PET-OMat-S+D3(BJ) (machine-learned potential) gives N$_2$SeS$_2$O$_2$ (C2/c) a volume of 17.0 Å^3/atom.